Calculated properties

With the RPA on a second structure type (on r2SCAN's orbitals), we obtain for lithium aluminum oxide (LiAlO2) (I-42d) (type: NaFeO2) a RPA relative energy of the α-NaFeO2-type phase of -40 meV/atom and an absolute RPA energy difference from the α-NaFeO2-type structure of 40 meV/atom.